| formula | symmetry | case | theory | result | lab value |
|---|---|---|---|---|---|
| Ta2B | I4/mcm | +4.5% biaxial strain in the (001) plane | r²SCAN | calculated band gap 0.0 eV | unstrained Ta2B (C16 (Al2Cu type), I4/mcm): band gap = 0 eV (a metal, no gap) |
| V6Ni3Pt | Amm2 | at 12 GPa | vdW-DF-cx | density of states within about 0.2 eV of the Fermi level 0.930 states/eV per atom | - |